- HfZrO4 (Pc), Mn on Hf's site, polar orthorhombic phase, Hf and Zr in alternate (001) planes, charge -2, spin 5/2, about C1 symmetry, nucleus: Zr with 7 O at 2.06 to 2.26 Å, 3.43 Å from the atom with the most spin: DD-PBE0 on HSE06 geometries (remark: hardly checked against measurements for such a metal; the isotropic part is numerically unsure by about 3 MHz; the isotropic part lacks core polarization) isotropic ⁹¹Zr hyperfine coupling a -0.30 MHz